DFT results

1. CuInTeS in I212121, no. 24: the Bethe-Salpeter equation for an X-ray absorption spectrum (on r2SCAN's bands) cross-section at the first peak of the S K edge by the Bethe-Salpeter equation 0.21 Mb
2. CdGa2S4 in I-4: the Bethe-Salpeter equation for an X-ray absorption spectrum (on r2SCAN's bands) cross-section at the first peak of the S K edge by the Bethe-Salpeter equation 0.34 Mb
3. Zn3BeS4 in I-42m, no. 121: the Bethe-Salpeter equation for an X-ray absorption spectrum (on r2SCAN's bands) cross-section at the first peak of the S K edge by the Bethe-Salpeter equation 0.28 Mb
4. HgZn2S3 in Cmc21: the Bethe-Salpeter equation for an X-ray absorption spectrum (on r2SCAN's bands) cross-section at the first peak of the S K edge by the Bethe-Salpeter equation 0.14 Mb
5. Ga2TeS2 in Cc, no. 9: the Bethe-Salpeter equation for an X-ray absorption spectrum (on r2SCAN's bands) (remark: at one of S's 2 sites) cross-section at the first peak of the S K edge by the Bethe-Salpeter equation 0.35 Mb
6. TlPbPS4 in Pnma, no. 62: the Bethe-Salpeter equation for an X-ray absorption spectrum (on r2SCAN's bands) cross-section at the first peak of the S K edge by the Bethe-Salpeter equation 0.27 Mb